First-principles data

When polar orthorhombic (Pca21) Hf0.5Zr0.5O2 with Gd on 12.5% of the cation sites and compensating vacancies on 3.12% of the O sites ((001) film at -2% biaxial strain, one quasi-random Hf14Zr14Gd4O62 cell, uniform polarization reversal through the tetragonal structure) is calculated with r2SCAN+rVV10 (remark: not checked against measurements; the tetragonal structure is distorted; the reversed state isn't stable), the barrier to reach the tetragonal phase is 22.6 meV per formula unit.